Q: What does LDA + Kubo-Greenwood on PBEsol geometries give for randomly distributed F_Co substitutional defects in cubic cobalt disilicide (CoSi2) (No. 225) (12.1 per 100 lattice sites, or 36% of the Co sites, atoms at rest, averaged over directions) (remark: the true value may be far higher, owing to localization; the lattice partly rebuilt itself on relaxing; a cell changed shape, which a film might not allow)?
A: The residual (zero-temperature) resistivity is 345 μΩ·cm and the residual resistivity per unit defect concentration is 29 μΩ cm per % of sites.

Q: What does DD-r²SCAN give for the complex formed by substitutional aluminum on the zirconium site and substitutional lanthanum on the zirconium site in monoclinic zirconium oxide (No. 14) (in its lowest form at each charge) (remark: not checked against measurements)?
A: The lowest of the three principal elastic dipole components, charge -2, Fermi level pinned to the VBM (positive = lattice dilation) is -0.2 eV, the second-largest principal value of the elastic dipole tensor Pij at q = -2 with the Fermi level at the valence band edge (positive sign for expansion) is 9.3 eV and the largest elastic dipole eigenvalue at charge -2, Fermi energy at the valence-band maximum (positive if the lattice expands) is 24.1 eV.

Q: What does HSE06 ΔSCF on r²SCAN+rVV10 geometries give for an O atom (bonded to H and C, and to Zn of the surface; donating an H bond to S) of intact adsorbed EtOH on bare zinc-blende ZnS(110) (coverage 0.82 per nm²) (remark: not checked against measurements)?
A: The O 1s CLS vs. O bonded to H and C in gas-phase ethanol is -0.10 eV.

Q: What does optB88-vdW//rev-vdW-DF2 give for the step with initial state CN* and final state C* + N* on Ir (100) (remark: the same calculation in rev-vdW-DF2 missed its lab check)?
A: The energy barrier for the surface reaction from the adsorbed initial state is 1.50 eV.

Task: estimate the HSE06 hybrid DFT result for Ga on C's site in Si2CN4 (Aea2) (remark: the host's gap may be too narrow; not checked against measurements).
Answer: (0/-) CTL above the VBM 1.62 eV and (0/-) CTL below the CBM 4.16 eV

Q: What does optB86b-vdW on r²SCAN geometries give for substitutional chromium on the nickel site in orthorhombic dinickel silicide (Ni2Si) (No. 62) (the lowest of the inequivalent sites) (remark: not checked against measurements)?
A: The dissolution energy of Cr with elemental bulk Cr and Ni as reference states is 1.03 eV.

Task: estimate the rev-vdW-DF2 result for Si-covered Rh(100) surface (atomic Si adlayer) (1.16 nm² cell).
Answer: work function Φ at 7.7 nm⁻² 4.81 eV, q_Bader per adsorbate (average, 7.7 nm⁻²) 0.72 e, work function Φ at 13.8 nm⁻² 4.94 eV, q_Bader per adsorbate (average, 13.8 nm⁻²) 0.50 e, work function Φ at 17.2 nm⁻² 4.72 eV and q_Bader per adsorbate (average, 17.2 nm⁻²) 0.42 e

Task: estimate the r²SCAN+rVV10//rev-vdW-DF2 result for the surface reaction (CH3)2NNH2(ads) → N(CH3)2(ads) + NH2(ads) on NH-covered Ru(0001) (9.8 NH per nm²) (1.02 nm² cell) (remark: the same calculation in rev-vdW-DF2 missed its lab check on clean surfaces' barriers; the layer rearranges into a higher form than its reference, and a lower one may exist; it binds differently on the clean surface).
Answer: transition-state destabilisation relative to the clean surface, both energies referenced to the gas (positive = less stable) 1.50 eV

Q: What does rev-vdW-DF2 give for the reaction TiF4* + SiH3* → TiF3* + SiH3F* on Si/Ti-terminated C54-TiSi2(131) (axes a < b < c)?
A: The Ti-F bond length in the transition state (breaking bond) is 3.41 Å, the forming F-Si bond distance at the TS is 2.32 Å, the ν‡ (magnitude of the imaginary frequency, fixed slab) is 88 cm⁻¹, the net charge on the adsorbate at the saddle point (Bader partitioning) is -0.80 e and the E_ZPE(TS) − E_ZPE(IS) is 0.04 eV.

Q: What does ωB97M-V/SMD//B3LYP-D4 give for the second transition state in the aqueous cleavage of the Si-C bond of Si(OH)3-CH3 (a low-k organosilicate cluster model) by HF (2 further explicit waters, etchant at 1 mol/L, associative path; at this point: Si-C breaks and H transfer)?
A: The Wiberg index of the scissile Si–C bond to the leaving group is 0.42, the charge of the central Si in Knizia's intrinsic atomic orbital scheme is 1.88 e and the leaving-carbon IAO charge is -0.93 e.

Q: What does rev-vdW-DF2 give for an ordered monolayer of the phosphonic acid C10H6F17O3P (R-PO(OH)2 → RPO3H* + H*, R = 1H,1H,2H,2H-perfluorodecyl, H* on a surface anion) on adsorbate-free α-Al2O3(1-102) (3.08 molecules per nm², 3 per cell) (remark: this kind of calculation missed its lab check; such tilts were far too large; protons moved, so the layer isn't quite the equation's product)?
A: The avg. tail tilt vs. surface normal is 38 deg.

Q: What does HSE06 hybrid DFT give for interstitial O near the interface of amorphous HfO2 on amorphous Al2O3 (1.7 Å into the amorphous Al2O3 from interface 1, bonded to 2 Al + 1 Hf at charge +2, bonded to 3 Al at charge -2) (remark: one site in one model; the glass itself may hold the carrier; the defect moves or rebonds away from this site; its depth differs with its charge; this method missed its lab check)?
A: The (+2/+1) charge transition level above the a-HfO2 VBM is 0.94 eV, the conduction band minimum of amorphous HfO2 minus the (+2/+1) charge transition level is 4.61 eV, the (+2/+1) charge transition level above the a-Al2O3 VBM is 1.03 eV and the conduction band minimum of amorphous Al2O3 minus the (+2/+1) charge transition level is 4.41 eV.

Task: estimate the transition-state theory with Eckart tunneling on CCSD(T)//ωB97X-D3(BJ) result for the gas-phase protolysis TaHF4 + H2 → TaH2F3 + HF (remark: the same calculation in ωB97M-V missed its lab check on rates; its basis overbinds saddles with such heavy atoms, so the barrier is probably too low).
Answer: base-10 logarithm of the limiting high-pressure rate constant k∞ in cm³ molecule⁻¹ s⁻¹ at 100 °C -34.8, base-10 logarithm of the limiting high-pressure rate constant k∞ in cm³ molecule⁻¹ s⁻¹ at 200 °C -29.9, base-10 logarithm of the limiting high-pressure rate constant k∞ in cm³ molecule⁻¹ s⁻¹ at 300 °C -26.8 and base-10 logarithm of the limiting high-pressure rate constant k∞ in cm³ molecule⁻¹ s⁻¹ at 400 °C -24.5

Task: estimate the r2SCAN meta-GGA result for an O atom (bonded to 3 Ga; 2.81 Å from the defect) at an O vacancy (charge +2; the missing O was bonded to 2 Ga and 1 Zn; nearest metals Zn at 2.2 Å, Ga at 2.7 Å, Ga at 3.3 Å, Ga at 3.5 Å and Zn at 3.5 Å) in amorphous Ga-Zn oxide (Ga:Zn = 2:1) (remark: not checked against measurements; a learned potential made the glass; without the cell's charged background, about 0.2 eV higher per unit of positive charge; with the core hole its sign may differ).
Answer: initial-state O 1s core-level shift (CLS) from the mean O binding energy in the defect-free film 1.03 eV and O 1s BE shift (initial state only, same atom, defective minus pristine) 0.39 eV

Q: What does PBEsol ΔSCF on HSE06 geometries give for an O atom (bonded to 3 Al at 1.74 to 1.90 Å; 2.6 Å from the defect's centre; 4.7 Å into the amorphous Al2O3 from the other interface) at an O vacancy (charge +2; 5.4 Å into the amorphous Al2O3 from the interface) in a stack of amorphous Al2O3 on β-Ga2O3(-201) (remark: atoms' shifts narrowly missed their lab check; one small model of the interface; the glass has partly ordered; includes a wider rearrangement of the stack; atoms move off their sites; includes this model's interface dipole)?
A: The O 1s CLS vs. the mean O 1s line in pristine β-Ga2O3 is 0.63 eV, the initial-state part of the O 1s shift (relative to the mean line inside the β-Ga2O3 without the defect) is -0.50 eV and the final-state (screening) part of the O 1s shift (relative to the mean line inside the β-Ga2O3 without the defect) is 1.13 eV.

Q: What does GGA-PBEsol give for cubic elemental iron (Fe) (No. 229) (in shear on (123) along [11-1], other stresses relaxed)?
A: The relative volume change at 1.4% shear strain is 0.0 %, the relative volume change at 3.5% shear strain is 0.0 %, the relative volume change at 7% shear strain is 0.3 %, the relative volume change at 10.5% shear strain is 0.7 %, the relative volume change at 14% shear strain is 1.3 % and the relative volume change at 17.5% shear strain is 1.8 %.